First-principles data

[DD-r²SCANH] magnesium zinc oxide Mg₃Zn₄O₇ (Imm2, no. 44), substitutional N on the O site (site 4 of 4), substituted fraction x = 1/14 (remark: doubtful): calculated width of the largest electronic gap close to EF = 3.403 eV
[HSE06+D3] zirconium titanium sulfide Zr₂TiS₆ (C2/m, no. 12), 2D form, 2-layer-thick film: cleaving energy = 0.27 J/m²
[r2SCAN] MgHgS2 (R-3m): calculated energy gap = 1.87 eV
[MACE-MPA-0 (machine-learned potential)] orthorhombic Cu₂GeSe₃ (Imm2, no. 44), substitutional P on the Cu site, substituted fraction x = 1/10: substitution energy = 2.05 eV
[r²SCAN+SOC] Au, substitutional Ru impurity, substituted fraction x = 1/27: DOS near EF (about ±0.4 eV) = 0.434 states/eV per atom
[PBEsol] half-Heusler MgNiSb (F-43m), Ag substituting for Mg, 1 in 8: substitution energy = 1.24 eV
[optB88-vdW] platinum aluminum silicide PtAl₄Si (P4/mmm, no. 123): DOS near EF (about ±0.4 eV) = 0.294 states/eV per atom
[PBEsol] C₃HfSi₂ (P3m1, no. 156), substitutional Ta on the Si site (site 3 of 4), substituted fraction x = 1/16: substitution energy = 1.55 eV